First-principles data

1. (021) Tl2Sn2S5 surface in C2/c: r²SCAN+rVV10 surface energy γ 0.34 J/m2
2. (010) Ni4B3 surface in P21/c, spin polarization neglected: r2SCAN meta-GGA surface energy γ 2.26 J/m2
3. Li2MgCdTe2Br2 in Pmc21, (100) surface: r2SCAN meta-GGA surface energy γ 0.23 J/m2
4. ZrPtSn in F-43m, (100) surface: r2SCAN meta-GGA surface energy γ 1.94 J/m2
5. (11-21) Ba2Pd9Hg surface in P-6m2: r²SCAN+rVV10 (remark: perhaps lowered by a distortion) surface energy γ 1.42 J/m2
6. ZrMoN in P4/nmm, (001) surface: r²SCAN+rVV10 surface energy γ 1.79 J/m2
7. (210) full-Heusler Fe2NbAl surface, spin polarization neglected: r2SCAN meta-GGA (remark: may be polar) surface energy γ 3.37 J/m2
8. (100) YSb3Te6 surface in P21/m: r²SCAN+rVV10 surface energy γ 0.28 J/m2
9. (0001) LuPtAs surface in P-6m2: r2SCAN meta-GGA surface energy γ 1.32 J/m2
10. (0001) Tl3Zr4Te5 surface in P-6m2: r²SCAN+rVV10 surface energy γ 0.44 J/m2
11. (110) lithium thiogallate surface in I-42d: r²SCAN+rVV10 surface energy γ 0.69 J/m2
12. (10-11) LiRhPd3Zn3 surface in R-3m: r2SCAN meta-GGA surface energy γ 1.51 J/m2
13. (100) KSc3O5 surface in P21/m: r²SCAN+rVV10 surface energy γ 0.82 J/m2
14. (331) MgZn3Te4 surface in P-43m: r2SCAN meta-GGA surface energy γ 0.43 J/m2
15. (110) BaLa3Cu4O12 surface in Im-3: r2SCAN meta-GGA surface energy γ 1.22 J/m2
16. (0001) PaPt3 surface in P63/mmc: r2SCAN meta-GGA surface energy γ 1.45 J/m2
17. BaIrSb2 in Cmcm, (001) surface: r²SCAN+rVV10 surface energy γ 0.83 J/m2
18. (001) SrSc8Mg23 surface in P4/mmm: r2SCAN meta-GGA surface energy γ 0.92 J/m2
19. (211) Nb16Co16AlGe12Si3 surface in I-43m, spin polarization neglected: r2SCAN meta-GGA surface energy γ 2.72 J/m2
20. BiScO3 in C2/c, (10-1) surface: r2SCAN meta-GGA surface energy γ 0.81 J/m2
21. LiHf2ZrS6 in P-31m, (0001) surface: r2SCAN meta-GGA surface energy γ 0.19 J/m2
22. (0001) molybdenum dioxide surface in P63/mmc: r²SCAN+rVV10 surface energy γ 0.21 J/m2
23. (0001) SrSn2Bi surface in R-3m: r2SCAN meta-GGA surface energy γ 0.39 J/m2
24. (310) Li2BaGeTe4 surface in I-42m: r²SCAN+rVV10 surface energy γ 0.49 J/m2
25. (10-10) Re3B4 surface in P63/mmc: r2SCAN meta-GGA surface energy γ 3.46 J/m2
26. Ca4V2O9 in P21/c, (100) surface, another cut: r²SCAN+U (remark: perhaps lowered by a distortion) surface energy γ 0.54 J/m2
27. (120) K3TaO4 surface in Pmn21: r2SCAN meta-GGA surface energy γ 0.27 J/m2
28. (031) Mg3Pt5B surface in Pmc21: r2SCAN meta-GGA surface energy γ 1.57 J/m2
29. (111) MgNbOsIr surface in F-43m: r2SCAN meta-GGA surface energy γ 3.07 J/m2
30. (10-10) ZnBe3Te4 surface in P63mc: r²SCAN+rVV10 surface energy γ 0.49 J/m2
31. (102) AcTe3 surface in P21/m: r²SCAN+rVV10 surface energy γ 0.36 J/m2
32. (001) NaHf2V2Ge2O surface in P4/nmm: r2SCAN meta-GGA surface energy γ 0.50 J/m2